a-InGaZnO (In:Ga:Zn = 5:1:3), O atom (bonded to 4 Zn; 3.06 Å from the defect) at an O vacancy (charge 0; the missing O was bonded to 2 In and 2 Zn; nearest metals Zn at 1.7 Å, Zn at 1.8 Å, In at 2.4 Å, In at 2.7 Å and Zn at 2.7 Å) by LAK on r2SCAN geometries (remark: such values missed their lab check; a learned potential made the glass) -> C_Q(¹⁷O) 2.45 MHz